Simulation summary

When Ba<sub>2</sub>Ru<sub>2</sub>Ge<sub>2</sub>C (space group C2/m) is calculated with r2SCAN meta-GGA, the V/N is 23.0 Å³ per atom. When Hf<sub>2</sub>ZrPd<sub>4</sub>As<sub>4</sub> (space group Pm) is calculated with r2SCAN meta-GGA, the zirconium electric field gradient (V<sub>zz</sub>) is -2.90 ×10²¹ V/m², the η<sub>Q</sub>(Zr) is 0.07, the Zr quadrupolar coupling constant C<sub>Q</sub> (absolute value) is 12.3 MHz and the highest zero-field quadrupole resonance frequency of the Zr nuclei is 3.70 MHz. When NaBa<sub>2</sub>TcN<sub>4</sub> (space group Pmmn) is calculated with r2SCAN meta-GGA, the formation enthalpy is -0.78 eV per atom. We ran r2SCAN meta-GGA on Sc<sub>5</sub>Si<sub>2</sub>Bi (space group I4/mcm) and found that its density of states at the Fermi energy including spin-orbit interaction is 0.74 per eV per atom. When C10H14N3O8P (space group P-1) is calculated with r²SCAN+rVV10, the energy above the ground-state hull is 550 meV per atom, the cohesive energy per atom is 4.45 eV per atom and the D<sub>calc</sub> is 1.66 g/cc. We ran r2SCAN meta-GGA on CeGd<sub>3</sub>S<sub>4</sub> (space group C2/m) and found that its Fermi-level DOS projected onto Ce 5d orbitals (per eV per Ce atom) is 0.59, its Fermi-level DOS projected onto Ce 4f orbitals (per eV per Ce atom) is 0.80, its Fermi-level DOS projected onto Gd 5d orbitals (per eV per Gd atom) is 0.64, its Fermi-level DOS projected onto Gd 4f orbitals (per eV per Gd atom) is 0.13 and its Fermi-level DOS projected onto S 3p orbitals (per eV per S atom) is 0.050. When Cr<sub>2</sub>FeIr<sub>3</sub> (space group Cmmm) is calculated with r2SCAN meta-GGA, the ρλ figure of merit along the worst transport axis is 18.7 ×10⁻¹⁶ Ω m². When Y<sub>2</sub>MgCoO<sub>6</sub> (space group P2<sub>1</sub>/c) is calculated with r²SCAN+U, the bulk/shear modulus ratio is 2.29, the speed of sound (longitudinal) is 7.16 km s⁻¹, the transverse speed of sound is 3.76 km s⁻¹, the mean sound velocity v<sub>m</sub> is 4.21 km s⁻¹, the characteristic Debye temperature Θ is 568 K and the minimum lattice thermal conductivity is 1.7 W m-1 K-1. When C11H23FeN2SSi2 (space group P-1) is calculated with r²SCAN+rVV10 shifted to the HSE06 gap, the n(589 nm) at 42° from c is 1.73, the index of refraction at 589 nm along a principal axis tilted 5° from b is 1.75 and the n(589 nm) at 51° from c is 1.89. We ran r2SCAN meta-GGA on ZrTi<sub>2</sub>ZnN (space group P4/mmm) and found that its closest Ti–N contact distance is 2.05 Å, its closest Zr–N contact distance is 2.23 Å and its closest Zr–Zn contact distance is 2.89 Å. When YNb2Ge2 (space group I4/mmm) is calculated with r2SCAN meta-GGA, the CIELAB lightness L* is 78, the a* coordinate in CIELAB color space is 0.00, the colour coordinate b* is 3 and the C*<sub>ab</sub> is 3. When NiRhPd (space group Pmm2) is calculated with r2SCAN meta-GGA, the V/N is 13.3 Å³ per atom.